Computed values

Task: estimate the HSE06 result for ZrNiCuAl in F-43m ((001) in-plane biaxial strain of -0.75%).
Answer: computed band gap 0.0 eV

Task: estimate the HSE06 result for Cs2KMoBrF5 in I4mm ((001) in-plane biaxial strain of -3%) (remark: without LO-TO splitting).
Answer: top optical phonon 485 cm⁻¹